r2SCAN meta-GGA run on AgHg in Pnma finished: density = 12.92 g/cc, signed distance to the hull of all other phases (positive above) = 48 meV per atom, atomization energy per atom = 1.62 eV per atom, Fermi-level density of states = 0.31 per eV per atom
HSE06 hybrid DFT run on Ba₃HfO₅ in P4/mmm finished: theoretical min. direct gap = 4.13 eV
r2SCAN meta-GGA run on LaBi2O6 in P-31m finished: cell volume per atom = 16 A^3/atom
r2SCAN+rVV10 run on Pt2Pb in I-42d finished: magnetic moment = 0.0 μB per atom
r2SCAN+rVV10 run on Sn₂OClF in Cmme finished: magnetic moment = 0.0 μB per atom
r2SCAN, of the electrons alone, at long wavelengths run on Ba2O(O2) in P4mm finished: n = 1.887, birefringence = 0.066
r2SCAN meta-GGA run on Cs₂CaSnO₄ in Pnma finished: theoretical VBM–CBM gap = 3.4 eV
HSE06 hybrid DFT run on ordered Hg₀.₂₅Zn₀.₇₅O in C2 finished: theoretical VBM–CBM gap = 2.2 eV
r2SCAN+rVV10 run on CuPt-ordered InGaP2 in R3m finished: cell volume per atom = 23 A^3/atom
HSE06 hybrid DFT run on cubic perovskite rubidium magnesium fluoride finished: electronic part of the relative permittivity (εel) = 2.10, wavenumber of the lowest optical phonon at the Γ point = 146 cm-1, wavenumber of the highest vibrational mode at the Brillouin zone center with TO–LO splitting = 489 cm-1
HSE06 hybrid DFT run on Cs₂LiScCl₆ in Fm3̄m finished: enthalpy of formation = -2.2 eV per atom
PBEsol, for the best-conducting or the mean polarisation run on LiGe in P4/mmm, wavelength: 633, thickness: 10 finished: energy ħω_pl of the lowest plasma resonance (highest-conductivity or mean polarisation) = 14.77 eV
r2SCAN meta-GGA run on ordered Hg₀.₅Zn₀.₅Se₂C₂N₂ in I4̄ finished: total (electronic + ionic) dielectric constant = 5
DFT (PBEsol) run on Mg3Hg2Sn in Pmma finished: magnetic moment = 0.0 μB per atom
r2SCAN+rVV10 run on SrPdP in P63/mmc finished: theoretical VBM–CBM gap = 0.0 eV
r2SCAN meta-GGA run on Tc3Si2 in I4/mmm finished: cell volume per atom = 13 A^3/atom
r2SCAN meta-GGA run on LiSn in P2/m finished: K0 = 38 GPa
r2SCAN+rVV10 run on SrGeSe₂ in P2₁/c finished: pressure dependence of the mean index of refraction d⟨n⟩/dP = 51.99 10⁻³ per GPa, maximum acousto-optical figure of merit n⁶p²/(ρv³) for longitudinal sound waves = 191.11 10⁻¹⁵ s³/kg, Brillouin figure (n⁷p²/ρv)_max = 4325 10⁻⁹ m² s/kg
optB86b-vdW run on NaSnTa2S4 in R-3m finished: density = 6.78 g/cc, Fermi-level density of states = 0.21 per eV per atom
r2SCAN meta-GGA run on Ba₂ZnSi in P6₃/mmc finished: maximum local magnetic moment = 0.03 Bohr magnetons, Js = 0.01 T, absolute value of the spin polarization at EF = 10 %
a learned potential, on a structure that the potential relaxed and DFT didn't run on NaPbSnBi in P4mm finished: mean atomic volume of the structure optimised with a machine-learned potential and not with DFT = 28.25 A^3/atom, ΔEf with both energy and relaxation from an ML potential instead of DFT = -0.074 eV per atom, ML-potential decomposition energy (negative if stable, structure relaxed by the potential and not by DFT) = 118 meV per atom
PBEsol, Reuss's bound at 300 K run on Sr2AuAs in Fm-3m finished: BR (300 K, PBEsol) = 45.3 GPa
a learned potential, quasi-harmonic to first order, on a structure that the potential relaxed and DFT didn't run on Nd₃LuN₃ in Pm3̄m finished: αc (300 K, MLIP) = 8.8 ppm/K
r2SCAN+rVV10 run on sodium tantalate (NaTaO₃) in Imma finished: electron DOS mass = 1.648 m_0, electron effective mass in the lightest direction = 0.32 m_0, electron effective mass in the heaviest direction = 34.94 m_0, energy of the next band above the CBM at the same k-point, relative to the CBM = 0.12 eV, valence-band DOS effective mass = 4.237 m_0, minimum eigenvalue of the hole effective-mass tensor = 1.149 m_0
HSE06 hybrid DFT run on LiCl₃·2H₂O in P2/m finished: theoretical VBM–CBM gap = 3.8 eV
r2SCAN meta-GGA run on BaNb₂WSe₆ in P6̄, gap: own, wavelength: 589, thickness: 500 finished: theoretical absorption onset relative to the band gap = 0.02 eV, theoretical EP at the smallest direct gap = 2.68 eV, spread of the absorption onset energy E_onset between polarisations = 0.69 eV, linear absorption coefficient at a wavelength of 589 nm = 35.51 per μm, photovoltaic efficiency limit for an absorber thickness of 500 nm = 32.1 %, real refractive index (589 nm) = 4.31
r2SCAN meta-GGA run on Ti₂ZnB₂ in Cmmm finished: enthalpy of formation = -0.8 eV per atom
r2SCAN meta-GGA run on ordered K₂Zr₀.₅Ti₀.₅O₃ in Cm finished: cell volume per atom = 17 A^3/atom
a calculation of effective masses (r2SCAN on HSE06's structure, without spin-orbit coupling) run on La₃ONSe₂ in C2/m finished: splitting between the spin-up and spin-down valence band maxima = 0.00 eV, larger of the average electron and hole effective masses in r2SCAN = 2.92 m_0
r2SCAN+rVV10 run on TiNiCu in I4mm finished: magnetic moment = 0.0 μB per atom
r2SCAN+D4 run on YSbTe2 in P4/mmm finished: density = 6.28 g/cc, Fermi-level density of states = 0.527 per eV per atom
r2SCAN meta-GGA run on La3NiN in Pnma finished: charge-current spin polarization Pj (majority spin positive) = 0.0 %, lowest intraband plasma frequency over all polarization directions = 1.74 eV, largest principal plasma frequency = 2.30 eV, resistivity scaling figure of merit ρ0 × λ = 27.7 10⁻¹⁶ Ω m², ρ0λ along the optimal transport axis = 23.3 10⁻¹⁶ Ω m², ρλ figure of merit along the least favorable axis = 38.4 10⁻¹⁶ Ω m²